Simulation summary

Calculations on tetragonal BaOsPdAs<sub>2</sub> (I4/mmm, tetragonal) with PBE yield a density of 8.75 g/cm³, an energy above competing phases of 116 meV/atom, a cohesive energy of 4.54 eV/atom and a states at Fermi level of 0.54 per eV per atom. Calculations on Li2MgZrO4 (I-4m2) with r²SCAN yield a density of 4.05 g/cm³, an energy above competing phases of 15 meV/atom and a cohesive energy of 5.69 eV/atom. Calculations on orthorhombic URuGe (Pnma, orthorhombic) with r²SCAN yield a density of 12.14 g/cm³, an energy above competing phases of 16 meV/atom, a cohesive energy of 5.75 eV/atom and a states at Fermi level of 0.85 per eV per atom. Calculations on M'-LuTaO<sub>4</sub> (P2/c, monoclinic) with r²SCAN yield a density of 9.73 g/cm³ and a cohesive energy of 7.43 eV/atom. Measurements on LuTaO4 (phase not stated) find a density of 9.75 g/cm³.